Calculated properties

HSEsol run on Ir6MnTi5 [P2/m], vanadium at the Ti position (next to 8 Ir and 4 Ti), 1 in 10 (remark: not the ground state) finished: near-Fermi-level density of states (DOS, window half-width ≈ 0.4 eV) = 0.281 states/eV per atom, spin polarization P close to the Fermi level = 3.41 %, total magnetic moment per cell = 11.05 μB, maximum site-projected spin moment = 4.246 μB
MACE-MPA-0+D3(BJ) (machine-learned potential) run on Sr4CaO5 [I4/m] finished: bulk elastic modulus = 93 GPa
sX-LDA run on PdRb2Br4Cl2(1 0 1) [I4/mmm], 17.6 Å film finished: calculated E_g (direct) = 1.437 eV
revTPSS run on GaAl2PAs2(0 1 0) [Imm2], 17.8 Å film (remark: doubtful: it includes the strain energy of another functional's geometry) finished: surface energy γ = 0.79 J m⁻²
HSE06 run on Cu3PdLa3 [Imm2], neutral Cu vacancy (V_Cu) (next to 2 Cu), 35-atom cell, from the pure elements (remark: doubtful: it includes the strain energy of another functional's geometry) finished: defect formation energy = 0.84 eV
PBEsol run on WBa2O5 [Pnma], Rb at the Ba position (Rb_Ba) (site 1 of 2), 1 in 8 finished: total magnetic moment per cell = 1 μB, maximum site-projected spin moment = 0.152 μB
r2SCAN run on hexagonal perovskite Ru2LaBa3O9, Rh at the Ru position (Rh_Ru), 1 in 4 (remark: doubtful: the cells may be in different spin or electronic states, so their differences needn't come from the stated change) finished: total magnetic moment per cell = 7 μB, maximum site-projected spin moment = 1.485 μB
PET-OMAD-S (machine-learned potential) run on SnAu5Ag3 [Imm2] finished: atomic volume = 17.5 Å3/atom
optB88-vdW run on ordered Hf0.75Ti0.25Se1.5Te0.5 [P2/m], I at the Se position (I_Se) (next to 3 Hf), 1 in 24 finished: near-Fermi-level density of states (DOS, window half-width ≈ 0.4 eV) = 0.352 states/eV per atom
PBEsol run on RhNb [P4/mmm], Na at the Rh position (Na_Rh), 1 in 16 finished: near-Fermi-level density of states (DOS, window half-width ≈ 0.4 eV) = 0.822 states/eV per atom
r2SCAN run on MgTe(0 1 0) [Pmmn], 14.0 Å film finished: ionisation energy = 6.00 eV
r2SCAN run on hexagonal TiB2, Pb at the Ti position (Pb_Ti), 1 in 8 finished: substitutional energy = 10.07 eV
LDA (VWN) run on CmCl3 [P63/m] finished: maximum site-projected spin moment = 6.770 μB
r2SCAN run on Ga2PtRhCa(1 0 0) [P4/nmm], 4.2 Å film finished: average nearest-neighbor distance = 2.530 angstrom, z_max − z_min of the slab's atomic positions = 2.457 angstrom, smallest interatomic separation = 2.438 angstrom
SevenNet-l3i5 (machine-learned potential) run on Mg2SrO3 [Immm] finished: bulk elastic modulus = 108 GPa
HSEsol run on ordered Sn0.75Ge0.25SSe [Pm], freestanding sheet, 2 layers finished: EA = 5.29 eV
revM11 run on cubic perovskite SrSiO3, Cu at the Si position (Cu_Si), 1 in 8 (remark: doubtful: the moment doesn't fit the electron count, so bands are partly filled on this k-mesh) finished: calculated largest gap near E_F = 4.909 eV, calculated ε(lowest unoccupied) − ε(highest occupied) = 0.000 eV, total magnetic moment per cell = 2.5 μB, maximum site-projected spin moment = 1.107 μB
HSE03 run on Sc5RuPd4 [P4/mmm], (110) surface, 6.9 Å film (remark: doubtful) finished: near-Fermi-level density of states (DOS, window half-width ≈ 0.2 eV) = 0.606 states/eV per atom
HSE06 run on Ca2ScO3 [Immm], (001) surface, 4.9 Å film finished: calculated E_gap = 0.00 eV
HISS run on VCa5O6 [C2/m] (remark: not the ground state) finished: calculated largest gap near E_F = 3.728 eV, calculated ε(lowest unoccupied) − ε(highest occupied) = 3.728 eV, maximum site-projected spin moment = 2.501 μB
r2SCAN run on Ga5Co6Ge [Cmmm] (remark: doubtful) finished: wavenumber of the lowest-lying optical phonon at the Brillouin zone centre (negative if imaginary) = 106.3 cm-1
HSE06 run on Ba3Au [Cmcm], neutral H interstitial, 24-atom cell, Au-rich (remark: doubtful: it includes the strain energy of another functional's geometry) finished: defect formation energy = -0.70 eV
r2SCAN run on TaPtZn2 [P4mm], W substituting for Ta, 1 in 8 finished: near-Fermi-level density of states (DOS, window half-width ≈ 0.4 eV) = 0.305 states/eV per atom
r2SCAN run on Al2GaP2Sb [Imm2], Sn at the Sb position (Sn_Sb), 1 in 5 finished: calculated largest gap near E_F = 0.784 eV, calculated ε(lowest unoccupied) − ε(highest occupied) = 0.000 eV
PBEsol run on Ni3Sr2(1 0 0) [Immm], 4.2 Å film finished: work function φ = 2.84 eV
PBEsol run on CuKTe [P63/mmc], Pb at the Cu position (Pb_Cu), 1 in 8 (remark: doubtful: the moment doesn't fit the electron count, so bands are partly filled on this k-mesh) finished: total magnetic moment per cell = 0.667 μB, maximum site-projected spin moment = 0.170 μB
r2SCAN run on Au9AgIn2 [P4/mmm], Pd substituting for Au (site 2 of 4), 1 in 18 (remark: doubtful) finished: substitutional energy = -0.81 eV
BEEF-vdW run on ZnPdYGe2 [I-4m2], Sb at the Ge position (Sb_Ge), 1 in 10 finished: near-Fermi-level density of states (DOS, window half-width ≈ 0.4 eV) = 0.280 states/eV per atom
r2SCAN+rVV10 run on Ni3CoGe2Si2 [Amm2], Al at the Co position (Al_Co), 1 in 4 finished: substitutional energy = 1.57 eV
MACE-MPA-0 (machine-learned potential) run on SnSi10C [Pm], neutral Si-on-Sn antisite (Si_Sn), 72-atom cell, from the pure elements finished: defect formation energy = -0.48 eV
r2SCAN run on BaCu2P4 [Fddd], (010) surface, 12.6 Å film finished: work function φ = 3.61 eV
HSEsol run on Al27Ir8Ta [C2/m], middle pair finished: near-Fermi-level density of states (DOS, window half-width ≈ 0.4 eV) = 0.147 states/eV per atom